Computed values

ferroelectric TaLiO3, point defect Sc_Li | DFT (r2SCAN) (remark: this charge state isn't settled) | closest scandium–oxygen distance, charge state +1 2.06 angstrom | off-center displacement of Sc (charge state +1) 0.09 angstrom